Compound  Case  Functional  Remark  Result
HF₂⁻-mediated Ge–O bond breaking with NH₄⁺ participation in the GeO₂ model compound Ge(OH)₃-OGe(OH)₃ in water  1 M pre-complexed etchant, +3 explicit H2O, associative route  ωB97M-V/SMD//B3LYP-D4  this method missed its lab check; in ωB97M-V/SMD it lies below a neighboring minimum, so is no barrier from that side  TS2 free energy referenced to the free reactants (H-transfer step, T = 25 °C) 4.3 kJ/mol
the aqueous cleavage of the Si-Ge bond of SiH(GeH3)2-GeH3 (a cluster model of SiGe) by F⁻  3 further explicit waters, etchant at 1 mol/L, associative path  r²SCAN-D4/SMD//B3LYP-D4  this method missed its lab check; no saddle was found, so a constrained structure stands in for it  Gibbs free energy change ΔG on going from the separated reactants to the second TS (Si–Ge scission) at 25 °C 85.4 kJ/mol